DFT results

Compound, System, Theory, Remark, Result
CH3OH* → CH2OH* + H* on Ru(0001) precovered with 2.0 CH2CHCHCH2/nm², periodic surface cell of 1.02 square nanometres, RPBE//rev-vdW-DF2, "the reactant is unbound in this method, so this means little", activation energy from the adsorbed reactant 0.90 eV
reaction Mo(CH2CHCH2)Cp(CO)2* → Mo(CH2CCH2)Cp(CO)2* + H* on Mo(321) precovered with 10.8 H per nm², periodic surface cell of 1.67 square nanometres, r²SCAN+rVV10//rev-vdW-DF2, "the same calculation in rev-vdW-DF2 missed its lab check on clean surfaces' barriers; an adsorbate's ring lies on the surface, and has nearly left its metal; the barrier may be too low, as DFT didn't follow the whole path", activation energy from the adsorbed reactant 0.25 eV
the reaction BH2OC(CH3)(CHC(CH3)(O))* → acac* + BH2* on Rh(100), acac: acetylacetonate, optB88-vdW//rev-vdW-DF2, "the same calculation in rev-vdW-DF2 missed its lab check; a lower, chelated state may have been missed; further bonds break past the saddle", activation energy from the adsorbed reactant 0.84 eV
Si2H6* → SiH3SiH2* + H* on Si/Ti-terminated Ti5Si3(0001), -, r²SCAN+rVV10//rev-vdW-DF2, "the same calculation in rev-vdW-DF2 missed its lab check; run without spin, with rev-vdW-DF2's change with spin added; the program warned about an electronic state; the barrier may be too low, as DFT didn't follow the whole path; it probably has a faster way to split", activation energy from the adsorbed reactant 0.29 eV; ETS relative to the gas-phase reactant -2.37 eV